{"compound": "Mg₄PdPt₁₅", "space_group": "P4/mmm, tetragonal", "method": "DFT-r2SCAN", "Pd 4d projected DOS at the Fermi level (states/eV per Pd atom)": 0.68, "Pt 5d projected DOS at the Fermi level (states/eV per Pt atom)": 0.88}
{"compound": "Zn2GaCr3Te8", "space_group": "R-3m", "method": "r2SCAN+rVV10", "Zn 3d projected DOS at the Fermi level (states/eV per Zn atom)": 0.001, "Ga 4s projected DOS at the Fermi level (states/eV per Ga atom)": 0.004, "Ga 4p projected DOS at the Fermi level (states/eV per Ga atom)": 0.003, "Cr 3d projected DOS at the Fermi level (states/eV per Cr atom)": 0.002, "Te 5s projected DOS at the Fermi level (states/eV per Te atom)": 0.00, "Te 5p projected DOS at the Fermi level (states/eV per Te atom)": 0.024}
{"compound": "Sc₂CoAl₄Si₂", "space_group": "I4/mmm, tetragonal", "method": "DFT-r2SCAN", "Sc 3d projected DOS at the Fermi level (states/eV per Sc atom)": 0.51, "Co 3d projected DOS at the Fermi level (states/eV per Co atom)": 0.29, "Al 3p projected DOS at the Fermi level (states/eV per Al atom)": 0.095, "Si 3p projected DOS at the Fermi level (states/eV per Si atom)": 0.11}
{"compound": "Mg2AgIn3", "space_group": "Pmm2", "method": "DFT-r2SCAN", "Ag 4d projected DOS at the Fermi level (states/eV per Ag atom)": 0.044, "In 5s projected DOS at the Fermi level (states/eV per In atom)": 0.10, "In 5p projected DOS at the Fermi level (states/eV per In atom)": 0.47}
{"compound": "SrScPt₂Ga", "space_group": "I4̄m2, tetragonal", "method": "DFT-r2SCAN", "Sr 4d projected DOS at the Fermi level (states/eV per Sr atom)": 0.47, "Sc 3d projected DOS at the Fermi level (states/eV per Sc atom)": 0.68, "Pt 5d projected DOS at the Fermi level (states/eV per Pt atom)": 0.20, "Ga 4s projected DOS at the Fermi level (states/eV per Ga atom)": 0.055, "Ga 4p projected DOS at the Fermi level (states/eV per Ga atom)": 0.67}
{"compound": "MgSc₅N₆", "space_group": "C2/m, monoclinic", "method": "DFT-r2SCAN", "Sc 3d projected DOS at the Fermi level (states/eV per Sc atom)": 0.071, "N 2p projected DOS at the Fermi level (states/eV per N atom)": 0.45}
{"compound": "Rh₄Pt₂In₂B", "space_group": "I4/mmm, tetragonal", "method": "DFT-r2SCAN", "Rh 4d projected DOS at the Fermi level (states/eV per Rh atom)": 1.25, "Pt 5d projected DOS at the Fermi level (states/eV per Pt atom)": 0.71, "In 5s projected DOS at the Fermi level (states/eV per In atom)": 0.12, "In 5p projected DOS at the Fermi level (states/eV per In atom)": 0.089, "B 2p projected DOS at the Fermi level (states/eV per B atom)": 0.12}
{"compound": "La2Rh4AsP3", "space_group": "P-4m2", "method": "DFT-r2SCAN", "La 5d projected DOS at the Fermi level (states/eV per La atom)": 0.54, "La 4f projected DOS at the Fermi level (states/eV per La atom)": 0.098, "Rh 4d projected DOS at the Fermi level (states/eV per Rh atom)": 0.58, "As 4s projected DOS at the Fermi level (states/eV per As atom)": 0.058, "As 4p projected DOS at the Fermi level (states/eV per As atom)": 0.20, "P 3p projected DOS at the Fermi level (states/eV per P atom)": 0.37}
{"compound": "La₆Cu₆O₁₇", "space_group": "C2/m, monoclinic", "method": "DFT-r2SCAN", "La 5d projected DOS at the Fermi level (states/eV per La atom)": 0.010, "La 4f projected DOS at the Fermi level (states/eV per La atom)": 0.007, "Cu 3d projected DOS at the Fermi level (states/eV per Cu atom)": 0.27, "O 2p projected DOS at the Fermi level (states/eV per O atom)": 0.12}
{"compound": "Sc8CTe3S3", "space_group": "R-3m", "method": "DFT-r2SCAN", "Sc 3d projected DOS at the Fermi level (states/eV per Sc atom)": 0.74, "C 2p projected DOS at the Fermi level (states/eV per C atom)": 0.017, "Te 5s projected DOS at the Fermi level (states/eV per Te atom)": 0.005, "Te 5p projected DOS at the Fermi level (states/eV per Te atom)": 0.051, "S 3p projected DOS at the Fermi level (states/eV per S atom)": 0.036}
{"compound": "SrMo₆Se₄S₄", "space_group": "P1, triclinic", "method": "DFT-r2SCAN", "Sr 4d projected DOS at the Fermi level (states/eV per Sr atom)": 0.042, "Mo 4d projected DOS at the Fermi level (states/eV per Mo atom)": 0.31, "Se 4p projected DOS at the Fermi level (states/eV per Se atom)": 0.12, "S 3p projected DOS at the Fermi level (states/eV per S atom)": 0.11}
{"compound": "NiPtTe₂", "space_group": "R3m, rhombohedral", "method": "r2SCAN+rVV10", "Ni 3d projected DOS at the Fermi level (states/eV per Ni atom)": 0.37, "Pt 5d projected DOS at the Fermi level (states/eV per Pt atom)": 0.31, "Te 5s projected DOS at the Fermi level (states/eV per Te atom)": 0.020, "Te 5p projected DOS at the Fermi level (states/eV per Te atom)": 0.51}
{"compound": "Ni₂Pd₆Pt", "space_group": "C2/m, monoclinic", "method": "DFT-r2SCAN", "Ni 3d projected DOS at the Fermi level (states/eV per Ni atom)": 0.79, "Pd 4d projected DOS at the Fermi level (states/eV per Pd atom)": 0.78, "Pt 5d projected DOS at the Fermi level (states/eV per Pt atom)": 1.12}
{"compound": "Zn₂InAl₂", "space_group": "I4/mmm, tetragonal", "method": "DFT-r2SCAN", "Zn 3d projected DOS at the Fermi level (states/eV per Zn atom)": 0.009, "In 5s projected DOS at the Fermi level (states/eV per In atom)": 0.11, "In 5p projected DOS at the Fermi level (states/eV per In atom)": 0.21, "Al 3p projected DOS at the Fermi level (states/eV per Al atom)": 0.25}
{"compound": "Mo2Cr3C2", "space_group": "C2/m", "method": "DFT-r2SCAN", "Mo 4d projected DOS at the Fermi level (states/eV per Mo atom)": 0.56, "Cr 3d projected DOS at the Fermi level (states/eV per Cr atom)": 0.95, "C 2p projected DOS at the Fermi level (states/eV per C atom)": 0.075}
{"compound": "NpAm6O12", "space_group": "R-3", "method": "r2SCAN+U", "Np 6d projected DOS at the Fermi level (states/eV per Np atom)": 0.015, "Np 5f projected DOS at the Fermi level (states/eV per Np atom)": 0.24, "Am 6d projected DOS at the Fermi level (states/eV per Am atom)": 0.027, "Am 5f projected DOS at the Fermi level (states/eV per Am atom)": 1.14, "O 2p projected DOS at the Fermi level (states/eV per O atom)": 0.12}